Calculated properties

DFT-r2SCAN predicts that an oxygen vacancy in a TiN(001)/a-ZrO2/TiN(001) electrode stack (N = 8.6×10¹³ cm⁻², 2.3 Å from the electrode's outermost plane at interface 2, site with 1 Ti and 3 Zr bonds) (remark: one site in one model; the defect moves or rebonds away from this site) has a number of electrons transferred from the defect to the electrode (Bader) of 1.58 and a minimum distance across the vacancy between its Ti and Zr neighbors of 3.18 angstrom.

HSE06 + Boltzmann transport with a constant mean free path predicts that α-AuSe (space group C2/m) (crystal structure from r²SCAN, cell edges b, c, a in order of increasing length) (remark: not checked against measurements; without dispersion, so weakly bound layers or chains may lie too far apart; its Fermi surface is small, so slight doping could change this greatly) has a three-axis average of the transverse orbital MR at a field-mean free path product of 100 T nm of 3.3 %, a three-axis average of the transverse orbital MR at a field-mean free path product of 1000 T nm of 210 %, a three-axis-averaged longitudinal orbital magnetoresistance at Bλ = 100 T·nm of 0.17 % and a three-axis-averaged longitudinal orbital magnetoresistance at Bλ = 1000 T·nm of 2.1 %.

r2SCAN+rVV10 predicts that the 180° domain boundary on (21-30) in wurtzite Al0.583Sc0.417N (IDB* structure, kink-kink separation 2.5 cells, kink-mediated wall motion using the existing kinks, one random occupation of 216 sites) (remark: not checked against measurements) has a domain wall energy per unit area of 199 mJ/m².

PBE0-D3(BJ) gives gaseous TiCp2F2 a shortest Ti-C bond length (center to ligand) of 2.379 angstrom, a longest Ti–C distance from central atom to ligand of 2.415 angstrom, a r(Ti-F) between the central atom and the ligand of 1.818 angstrom, an IAO charge on the central Ti of 1.49 e and a QTAIM charge on the central Ti of 2.10 e.